Calculated properties

## CrAl2N3 (Pmmn)
MACE-MPA-0 (machine-learned potential) results
remark: not the ground state; without LO-TO splitting
highest zone-center phonon: 655 cm⁻¹

## PtTa3Si4 (Pm, No. 6)
DFT (PBE) results
density of states within about 0.2 eV of the Fermi level: 0.501 states/eV per atom

## Sn5MgO6 (P4mm), +2.25% biaxial strain in the (001) plane
r²SCAN+D3(BJ) results
volume: 17.7 Å³ per atom

## SnCuAg2 (P21/m, No. 11)
r²SCAN+D3(BJ) results
density of states within about 0.2 eV of the Fermi level: 0.234 states/eV per atom